DFT results

PBEsol on r2SCAN geometries predicts that dissolved Mo in ZrB2 (space group P6/mmm) (rich limits set by the pure elements or spontaneous vacancies, ignoring other compounds) (remark: the same calculation in r2SCAN missed its lab check; may not be converged with the cell's size; this route is in doubt) has an activation energy for Zr-vacancy-mediated diffusion at equilibrium under Zr-rich conditions, referenced to the most stable site of 11.79 eV and an activation energy for Zr-vacancy-mediated diffusion at equilibrium under B-rich conditions, referenced to the most stable site of 8.55 eV.